First-principles data

- amorphous SiO2/largely crystalline HfO2 with a mixed oxide layer of 75% Yb and 25% Sr: r2SCAN (remark: a learned potential made the glass) gate threshold voltage shift -0.468 V, change in thickness on adding the layer 2.507 angstrom, energy per cation with respect to the bulk crystalline oxide -0.170 eV
- amorphous SiO2/largely crystalline HfO2 with a mixed oxide layer of 50% Sr and 50% V: r2SCAN (remark: a learned potential made the glass) gate threshold voltage shift -0.648 V, change in thickness on adding the layer 3.030 angstrom, energy per cation with respect to the bulk crystalline oxide -0.946 eV